{"formula": "low-density amorphous InGaZnO₄ (5.24 g/cm³)", "case": "Zn atom (bonded to 4 O at 1.89 to 2.27 Å), defect-free, quenched sample 7", "xc": "HSE06 on r2SCAN geometries", "remark": "such values missed their lab check; a learned potential made the glass", "quadrupole coupling C_Q of ⁶⁷Zn [MHz]": 36.7}
{"formula": "splitting of surface-bound SiH₃N(C(CH₃)(NCH(CH₃)₂))(CH(CH₃)₂) into surface-bound SiH₃ and N,N'-diisopropylacetamidinate fragments on the Si-terminated (111) face of NiSi₂", "case": "iPr-amd: N,N'-diisopropylacetamidinate", "xc": "RPBE//rev-vdW-DF2", "energy of the transition state relative to the gas-phase reactant [eV]": 1.56}
{"formula": "bare Rh(111)", "case": "surface Rh atom (bonded to 9 Rh, and to Xe of the adsorbate; level with the adsorbate-free surface's top heavy atom) beside reacted XeF2 (split into Xe (on Rh) and 2 × F (on Rh)), coverage 1.01 per nm²", "xc": "PBEsol ΔSCF on r2SCAN+rVV10 geometries", "remark": "its lab check passed, but had no case like this; other products may be lower", "core-level Rh 3d5/2 binding energy (from the Fermi level, calibrated to one measured line) [eV]": 306.78, "core-level Rh 3d5/2 binding-energy shift (relative to the substrate's own line) [eV]": -0.44}
{"formula": "titanium trialuminide", "sg": "I4/mmm", "case": "O trapped at a vacancy of Al, the lowest of the inequivalent Al sites, O next to 2 Al and 2 Ti, including the vacancy's formation, O taken from H2O with release of H2, removed Al referred to the pure element", "xc": "r2SCAN+rVV10 on rescaled r2SCAN geometries", "remark": "not checked against measurements", "solution energy (without zero-point energy) [eV]": 1.38, "solution energy (with zero-point energy from r2SCAN) [eV]": 1.15}
{"formula": "lone Zn atom on a substrate-free pristine 1H-WS₂ single layer", "xc": "HSE06+rVV10 on r2SCAN+rVV10 geometries", "remark": "not checked against measurements", "barrier to pass through the sheet from where it lands [eV]": 6.33}
{"formula": "α-quartz germania", "sg": "P3₁21", "case": "substitutional As impurity at the O site (AsO)", "xc": "DD-RSH-CAM", "remark": "the host's gap may be too wide; this method missed its lab check", "transition level above valence band (+4/+3) [eV]": 3.29, "transition level below conduction band (+4/+3) [eV]": 5.38, "transition level above valence band (+3/+1) [eV]": 4.01, "transition level below conduction band (+3/+1) [eV]": 4.66, "transition level above valence band (+1/0) [eV]": 4.50, "transition level below conduction band (+1/0) [eV]": 4.16}
{"formula": "AlIn₃As₄", "sg": "P4̄3m", "case": "O in an interstitial position (Oᵢ), an ordered alloy", "xc": "DFT-HSE06", "remark": "a lower state may be missing; this method missed its lab check", "only stable charge [e]": 0.00}
{"formula": "amorphous mixed oxide of indium, gallium and zinc in the atomic proportions 2:3:1", "case": "Ga atom (bonded to 5 O at 1.85 to 2.15 Å), defect-free, quenched sample 2", "xc": "LAK on r2SCAN geometries", "remark": "such values missed their lab check; a learned potential made the glass", "quadrupole coupling C_Q of ⁷¹Ga [MHz]": -20.2}
{"formula": "amorphous mixed oxide of indium, gallium and zinc in the atomic proportions 1:1:4", "case": "In atom (bonded to 5 O at 2.08 to 2.23 Å), defect-free, quenched sample 1", "xc": "HSE06 on r2SCAN geometries", "remark": "such values missed their lab check, which had only other elements; a learned potential made the glass", "quadrupole coupling C_Q of ¹¹⁵In [MHz]": 171}
{"formula": "elementary step (CH₃)₃CNH* + * → (CH₃)₃CN* + H* on Mo(110)", "xc": "r2SCAN+rVV10//rev-vdW-DF2", "remark": "the same calculation in rev-vdW-DF2 missed its lab check", "activation barrier from the adsorbed reactant [eV]": 0.32}
{"formula": "gas-phase dissociative electron attachment e⁻ + WMe4 → WMe3⁻ + CH3", "xc": "CCSD(T)//ωB97X-D3(BJ)", "remark": "not checked against measurements", "thermochemical threshold energy at 0 K [eV]": 2.49}
{"formula": "O-site N dopant in amorphous InGaZnO (In/Ga/Zn = 3/1/1)", "case": "mean over sites", "xc": "HSE06 (relaxed in HSE06)", "remark": "a learned potential made the glass; not checked against measurements, and a related check on crystals missed", "reaction energy of filling the O vacancy (negative if favourable) (from ½N2, charge 0 when empty and -1 when filled, Fermi level at the conduction band minimum) [eV]": 0.78}
{"formula": "a free-standing (001) film of 7 cation layers cut from polar orthorhombic (Pca21) HfO2", "case": "polar axis c, bare, faces named by its polarization as cut", "xc": "r2SCAN+rVV10", "remark": "not checked against measurements; the film left that phase as it relaxed, and what it became depends on the search", "excess stress per face along the cell's 5.01 Å edge (positive if tensile) [N/m]": -0.50, "excess stress per face perpendicular to the cell's 5.01 Å edge (positive if tensile) [N/m]": 4.93, "magnitude of the shear excess stress per face along the cell's 5.01 Å edge [N/m]": 0.74}
{"formula": "gaseous Mo(CO)3(NH3)⁺", "case": "doublet, cation of: amminetricarbonylmolybdenum", "xc": "ωB97X-D3(BJ)", "Hirshfeld charge on the Mo atom [e]": 0.60, "least positive Hirshfeld charge on one carbonyl ligand [e]": -0.01, "most positive Hirshfeld charge on one carbonyl ligand [e]": 0.08, "Hirshfeld charge on the ammine ligand [e]": 0.34, "Hirshfeld spin population on the Mo atom": 0.75, "lowest Hirshfeld spin population on one carbonyl ligand": 0.06}
{"formula": "reaction Sn(SiH₃)₃(g) + e⁻ → Sn(SiH₃)₂⁻(g) + SiH₃(g)", "xc": "B2GP-PLYP-D3(BJ)//ωB97X-D3(BJ)", "remark": "not checked against measurements", "thermochemical threshold energy at 0 K [eV]": 0.13}
{"formula": "amorphous mixed oxide of indium, gallium and zinc in the atomic proportions 1:1:2", "case": "O atom (bonded to 1 In, 1 Ga and 2 Zn; to 1 Ga and 3 Zn without the defect; 3.12 Å from the defect) at an O vacancy holding one H (charge -1; as H on metal; the missing O was bonded to 2 In and 2 Zn; nearest metals Zn at 1.6 Å, In at 1.9 Å, Zn at 2.3 Å, In at 2.8 Å and Zn at 3.5 Å)", "xc": "HSE06 on r2SCAN geometries", "remark": "such values missed their lab check; a learned potential made the glass; metals trap two of the electrons, and in HSE06 such forms are almost never as stable as charge +1", "quadrupole coupling C_Q of ¹⁷O [MHz]": 2.48}
{"formula": "amorphous In-Ga-Zn oxide (In:Ga:Zn = 4:2:3)", "case": "O atom (bonded to 2 Ga and 1 Zn; to 2 Ga and 2 Zn without the defect; 1.96 Å from the defect) at interstitial H (charge +1; as a hydroxyl; nearest metals Ga at 2.4 Å, Zn at 2.5 Å, In at 2.5 Å, Zn at 2.7 Å and In at 2.7 Å)", "xc": "DFT-r2SCAN", "remark": "not checked against measurements; a learned potential made the glass; without the cell's charged background, about 0.2 eV higher per unit of positive charge; with the core hole its sign may differ", "initial-state O 1s binding-energy shift (relative to its element's mean in the defect-free film) [eV]": 0.25, "initial-state O 1s binding-energy shift (relative to the same atom without the defect) [eV]": 0.05}
{"formula": "gaseous (ethyldimethylamine)trihydridoaluminium (AlH3(NEtMe2))", "case": "Al atom (bonded to 3 H and N), isolated molecule", "xc": "HSE06 ΔSCF on r2SCAN+rVV10 geometries", "remark": "its lab check passed, but lacked some of these elements", "core-level Al 2p3/2 binding-energy shift (relative to Al bonded to 3 Cl in gaseous AlCl3) [eV]": -4.28}
{"formula": "TiSi", "sg": "Pnma", "case": "free-standing 0.76 nm diameter [100] nanowire, 20 atoms per repeat, as Ti10Si10", "xc": "RPBE on rescaled r2SCAN geometries", "remark": "functionals differ widely on its moments", "largest atomic magnetic moment [μB]": 0.48, "lowest atomic magnetic moment (negative if opposed to the largest) [μB]": -0.04, "net sum of the atomic magnetic moments (per 20-atom cell) [μB]": 1.73}
{"formula": "gas-phase dissociative ionization e⁻ + InCl2(OtBu) → InCl2⁺ + OtBu + 2 e⁻", "xc": "B2GP-PLYP-D3(BJ)//ωB97X-D3(BJ)", "remark": "not checked against measurements", "thermochemical threshold energy at 0 K [eV]": 11.24}
{"formula": "a shorted capacitor of polar (Pca21) Hf0.5Zr0.5O2 (001) between Mo(110) electrodes", "case": "8 cation planes thick, ordered alloy, bcc Mo strained to fit the film, abrupt single-domain model, polarization counted from cubic fluorite, with 1/2 O removed for each outermost cation at its top interface, polarized away from the top interface", "xc": "LDA on r2SCAN+rVV10 geometries", "remark": "not checked against measurements", "out-of-plane electric field in the film (negative if it opposes the polarization) [MV/cm]": -0.3}
{"formula": "adsorbed RuO(CH₂CHCH₂) on Ru(0001)", "xc": "RPBE//rev-vdW-DF2", "remark": "the same calculation in rev-vdW-DF2 missed its lab check", "formation energy (against Ru(s), CH4(g), H2O(g) and H2(g)) [eV]": 4.20}
{"formula": "Mg_Al–V_N pair at the 180° (101̄0) DW in wurtzite-phase AlN", "case": "the zigzag inversion boundary IDB*, charge +2, defect at (0.333, 0.667, 0) and (-0.333, 0.333, 0) of the non-polar parent's cell, one defect per 93 Å² of wall", "xc": "r2SCAN+rVV10", "remark": "not checked against measurements; uncorrected for its images' field, which can attract the wall", "binding energy to the wall (positive if they attract) [eV]": 0.594, "size of its energy difference between the two domains [eV]": 0.000}
{"formula": "gas-phase reaction InH2(OEt) → InH3 + MeCHO", "xc": "PBE0-D3(BJ)", "remark": "not checked against measurements; the saddle lies below the separated products", "activation enthalpy at 298 K (one step) [kJ/mol]": 101.1, "activation entropy at 298 K and 1 bar (one step) [J/(mol K)]": -10}